formula  space group  system  method  remark  result  experiment
monoclinic AlBi2GaO6  Pm, monoclinic  -  HSE06  -  calculated minimum direct band gap 3.78 eV  -
triclinic Br6FeSbTl  P-1, triclinic  -  r2SCAN+rVV10  -  calculated density 4.98 g/cc; signed distance to the hull of all other phases (positive above) 33 meV/atom; E_coh per atom 2.83 eV/atom  -
Eu2Pt  Pa-3  -  PBE  -  volume per atom 31.8 Å^3/atom  -
Hf2MnIr  Cmcm  element: H  r²SCAN  -  mean binding energy of hydrogen in the interstices 0.29 eV/atom; volumetric strain ΔV/V0 due to filling with H 14.9 %; moles of H atoms taken up per mole of host formula units 2; energy of the H-filled structure relative to competing phases 118 meV/atom; magnitude of the volume change per added H atom 4.9 Å3  -
tetragonal Cr3F12K4  P4/mmm, tetragonal  -  PBE  -  calculated density 3.19 g/cc; signed distance to the hull of all other phases (positive above) 39 meV/atom; E_coh per atom 4.26 eV/atom; density of states at the Fermi energy 0.09 per eV per atom  -
tetragonal thallium indium diselenide  I-4m2, tetragonal  -  an optimally tuned hybrid (PBE-based, with a spin-orbit correction)  -  calculated difference between the minimum direct gap and the fundamental gap with the optimally tuned hybrid functional 0.33 eV  -
Cs5GdS4  P42mc  -  PBE  -  volume per atom 46.3 Å^3/atom  -
rhombohedral Fe3IrSc2  R-3m, rhombohedral  -  r²SCAN  -  volume per atom 15.3 Å^3/atom  -
rhombohedral B2CoO6Sn  R-3, rhombohedral  -  r2SCAN+U  -  K0 169 GPa  -
CdI2-type nickel ditelluride  -  -  r²SCAN  -  ΔHf -0.23 eV/atom  formation enthalpy = -21 kcal/mol (298 K)
tetragonal As4Ru7Sc4Si2  I4/mmm, tetragonal  -  r²SCAN  -  volume per atom 15.4 Å^3/atom  -
orthorhombic Li3Rh2  Pnma, orthorhombic  -  r2SCAN+rVV10  -  volume per atom 16.5 Å^3/atom  -
cubic Co2Cs2O5  I2_13, cubic  -  r2SCAN+U  -  calculated minimum direct band gap 1.74 eV  -
tetragonal Al2CrSe4  P4_2/mnm, tetragonal  -  r²SCAN  -  calculated density 3.84 g/cc; signed distance to the hull of all other phases (positive above) 63 meV/atom; E_coh per atom 3.84 eV/atom  -
SnF4  I4/mmm  -  r2SCAN+rVV10  -  calculated density 5.11 g/cc; E_coh per atom 4.08 eV/atom  density = 4.78 g/cm³ (tetragonal), cohesive energy = 3.69 eV per atom (heats of formation)
dolomite-type C2MgO6Sr  -  -  DD-r2SCANH with spin-orbit coupling  -  smallest vertical gap relative to the band gap Eg, both from DD-r2SCANH 0.24 eV  -
Mg7Sn2S11  Immm  -  r²SCAN  -  calculated VBM–CBM gap 0.81 eV  -
orthorhombic Ba2FeO4  Cmce, orthorhombic  -  r2SCAN+U  -  calculated minimum direct band gap 1.27 eV  -
orthorhombic Cl6Mn2Sn  Pnnm, orthorhombic  -  r2SCAN+U  -  volume per atom 25.2 Å^3/atom  -
PbSe  P63/mmc  -  r2SCAN+rVV10  -  calculated density 8.20 g/cc; E_coh per atom 3.48 eV/atom  PbSe (Fm-3m): density = 8.3 g/cm³, cohesive energy = 523 kJ/mol, or 2.71 eV per atom (heats of formation)
trigonal K11Nb11O48V6  P-3m1, trigonal  -  r2SCAN+rVV10  -  calculated density 3.88 g/cc; E_coh per atom 6.02 eV/atom  -
tetragonal BrCuMnSe  P4/nmm, tetragonal  -  PBE  -  ΔHf -0.38 eV/atom  -
orthorhombic Fe3N2  Pnma, orthorhombic  -  r²SCAN  the magnetic order is undecided  net magnetization 1.67 μB/atom  -
Gd2NiZn3  Pmc21  -  PBE  -  ΔHf -0.39 eV/atom  -